DFT (PBE) run on CuCo₂I₆, two-dimensional (2D) nanosheet finished: work function = 4.92 eV
DFT (PBE) run on Mo₃RuPt₂Si₃ (space group P3m1) finished: density = 9.450 g/cm³, mean distance to the nearest neighbour = 2.513 Å, lattice constant a = 4.042 Å, lattice constant c = 10.72 Å, mean distance from the Pt site to its 8 nearest neighbours = 2.589 Å
GW (G₀W₀@PBEsol) run on O3-type NaCoO₂ finished: calculated smallest direct gap = 1.808 eV
DFT (PBE) run on FePtNi2 (space group P-6m2), +2.4% uniaxial strain along [1-100], other dimensions held finished: density of states within about 0.2 eV of the Fermi level = 1.131 states/eV per atom, mean Fermi velocity = 2.797 10⁵ m/s, spin polarisation near the Fermi level = -67.34 %, largest spin moment on one atom = 2.755 μB, energy relative to the unstrained cell = 6.746 meV/atom, uniaxial stress, positive in tension = 7.562 GPa